Calculated properties

Q: What does DFT (r2SCAN) give for monoclinic Ti₃Se₄ (C2/m, monoclinic) (remark: the magnetic order is undecided)?
A: The magnetic moment is 0.00 Bohr magnetons per atom.

Q: What does r2SCAN+rVV10 give for tetragonal RbCsCl₂ (P4/mmm, tetragonal)?
A: The magnetic moment is 0.00 Bohr magnetons per atom.

Q: What does DFT (r2SCAN) give for tetragonal TiSrO₃ (I4/mcm, tetragonal)?
A: The formation energy from the elements is -3.45 eV per atom.
Experimentally, TiSrO3 (Pm-3m) has a formation enthalpy of -1680.7 kJ/mol (298 K).

Q: What does at 0 K, r2SCAN+rVV10 give for K3Nb(O2)4 (I-42m)?
A: The largest linear electro-optic coefficient at constant strain is 2.34 pm/V, the largest n³r at constant strain is 10.4 pm/V and the n³r^S/ε in the optimum orientation (ε ∥ applied field) is 0.72 pm/V.

Task: estimate the DFT (r2SCAN) result for tetragonal Pt₈Tc (I4/mmm, tetragonal).
Answer: magnetic moment 0.31 Bohr magnetons per atom

Task: estimate the r2SCAN+rVV10 result for Li2PtAu (I4/mmm).
Answer: volume 13.8 Å³ per atom

Task: estimate the DFT (PBEsol) result for trigonal Mo₂AlTlO₈ (P3̄m1, trigonal).
Answer: density 4.66 g/cc

Q: What does DFT (r2SCAN) give for rhombohedral Zr₄CON₂ (R3̄m, rhombohedral)?
A: The density is 7.10 g/cc, the decomposition energy (negative if stable) is 107 meV/atom, the cohesive energy E_c is 7.23 eV per atom and the Fermi-level density of states is 0.34 per eV per atom.

Task: estimate the r2SCAN+rVV10 result for Li8BaCd (C2/m).
Answer: formation energy from the elements -0.03 eV per atom

Task: estimate the DFT (r2SCAN) result for orthorhombic TaBiOF₆ (Pnma, orthorhombic).
Answer: volume 14.2 Å³ per atom

Q: What does DFT (r2SCAN) give for triclinic Mo₂KSbO₈ (P1̄, triclinic)?
A: The electron density-of-states effective mass is 9.95 m_e, the m*_e along the lightest axis is 3.05 m_e, the splitting between the lowest and next conduction bands at the conduction band minimum is 0.35 eV, the hole density-of-states effective mass is 3.20 m_e, the lowest hole effective mass in any crystal direction is 0.50 m_e and the highest hole effective mass in any crystal direction is 24.61 m_e.

Q: What does DFT (PBEsol) give for tetragonal Rh₂ReMo (P4/mmm, tetragonal)?
A: The Allen–Dynes logarithmic average frequency is 18.1 meV, the defect-free London length λ_L is 38 nm, the clean-limit coherence length is 105 nm, the superconducting gap variation over the Fermi surface is 63 % and the λ⟨ω²⟩ is 246 meV².

Q: What does r2SCAN+rVV10 give for Rb2AgBi (Cmcm)?
A: The volume is 38.4 Å³ per atom.

Task: estimate the hybrid DFT (HSE06) result for rhombohedral AlScCO (R3̄m, rhombohedral).
Answer: calculated band gap E_g 1.18 eV

Task: estimate the r2SCAN+D4 result for monoclinic Ga₃AsO₆ (Pm, monoclinic).
Answer: magnetic moment 0.00 Bohr magnetons per atom

Task: estimate the r2SCAN+rVV10 result for Sr2Ca3In2N3 (Cmmm) (remark: the magnetic order is undecided).
Answer: magnetic moment 0.00 Bohr magnetons per atom